A Si atom (bonded to 1 H at 1.48 Å, 1 N at 1.71 Å and 2 Si at 2.32 to 2.33 Å; bonded to the added H; 1.3 Å into the Si from the interface) at interstitial H (charge +1; 0.1 Å into the Si from the interface) in a stack of Si4O5N2/Si(001) was studied in HSE06 (remark: one small model of the interface; includes a wider rearrangement of the stack; atoms move off their sites), where its net charge on Si from ground-state IAO population analysis equals 0.58 e.